Calculated properties

Crystal; Symmetry; Case; Theory; Remark; Ballistic conductance ratio G/G_clean (same crystallographic direction)
cobalt; P63/mmc; unsupported (0001) film with a thickness of 1.19 nm, made, 6 atomic planes, ordered array of 9.6 N adatoms per nm² on the upper surface, at 300 K, current flow in the [1-100] direction; GGA-PBEsol; "not checked against measurements; for the clean film: a lower magnetic state may have been missed"; 0.855